- CaAg2AlF8 [P2/m]: r²SCAN formation energy -2.83 eV/atom
- Ba1 Ir1 Si2 [C2221]: r²SCAN formation energy -0.74 eV/atom
- Cd1 Cl2 F1 Rb1 [P4/mmm]: r2SCAN+rVV10 formation energy -2.11 eV/atom
- W2Ga3Al4 [C2/m]: r²SCAN formation energy -0.06 eV/atom
- La2PdGe2 [C2/m]: r²SCAN formation energy -0.99 eV/atom
- Ca3 Pd3 Zn1 [Cmcm]: r²SCAN formation energy -0.69 eV/atom
- Cm5Re2O12 [C2/m]: r²SCAN formation energy -2.96 eV/atom
- N1 O2 Si1 Y1 [Cmcm]: r²SCAN formation energy -2.88 eV/atom
- Ba4 N1 S1 [C2/m]: r2SCAN+rVV10 formation energy -1.04 eV/atom
- Pr1 Rh1 Zn1 [Pnma]: r²SCAN formation energy -0.66 eV/atom
- Al15 Ge4 Ni3 [Im-3m]: r²SCAN formation energy -0.21 eV/atom
- Co2 Sn5 Y4 [C2/m]: r²SCAN formation energy -0.61 eV/atom
- La2Ag2Zn3 [C2/m]: r²SCAN formation energy -0.31 eV/atom
- C13H17BrO3 [P21]: r2SCAN+rVV10 formation energy -0.22 eV/atom
- Na2 O6 Pt1 Tl2 [C2/m]: r²SCAN formation energy -1.08 eV/atom
- O9 Ru2 Sc1 Sr3 [P-3m1]: r²SCAN formation energy -2.52 eV/atom
- C2H2K2N8O5 [Pnna]: r2SCAN+rVV10 formation energy -0.35 eV/atom
- F7 O5 V4 [P1]: r2SCAN+U formation energy -2.75 eV/atom
- Li2 Np3 Pu1 S6 [C2/m]: r²SCAN formation energy -1.96 eV/atom
- Cl2 Cs1 O3 Se1 Y1 [P21/c]: r2SCAN+rVV10 formation energy -2.29 eV/atom
- Au4 Ca2 Si3 Zn1 [P-4m2]: r²SCAN formation energy -0.52 eV/atom
- F1 N1 Na1 [P21/c]: r²SCAN formation energy -1.91 eV/atom
- LiTlHg2S4 [I-42m]: r2SCAN+rVV10 formation energy -0.48 eV/atom
- SrSn2Se4 [Pnma]: r2SCAN+rVV10 formation energy -0.94 eV/atom
- As1 Br1 Cl6 Cu1 [P1]: r2SCAN+rVV10 formation energy -0.62 eV/atom
- Al1 Na2 O4 Tl1 [I-4]: r²SCAN formation energy -1.92 eV/atom
- K3NpZr2S6 [C2/m]: r²SCAN formation energy -1.81 eV/atom
- Ce1 Na3 Se6 Y2 [C2/m]: r2SCAN+rVV10 formation energy -1.98 eV/atom
- Bi11 Sb1 [Cm]: r2SCAN+rVV10 formation energy 0.00 eV/atom
- Mn8 Sc1 Ta3 [Cm]: r²SCAN formation energy -0.06 eV/atom
- Al3 Pt2 Rh1 [P4/mmm]: r²SCAN formation energy -1.03 eV/atom
- La2 O12 Se3 [R-3c]: r²SCAN formation energy -1.71 eV/atom [lab value: La2 O12 Se3 (phase not stated): formation enthalpy = -688.2 kcal/mol (298 K)]